Compound & Space group & Method & Remark & Formation energy [eV per atom] & expt. \\
\hline
ordered Cd$_{0.6}$Zn$_{0.2}$Hg$_{0.2}$Se$_{0.2}$Te$_{0.8}$ & #21 & PBEsol & doubtful: it includes the strain energy of another functional's geometry & -0.35 & - \\
GeO2 & R32 & MACE-MPA-0 (machine-learned potential) & - & -1.76 & GeO2 (phase not stated): formation enthalpy = -536.8 kJ/mol (298 K) \\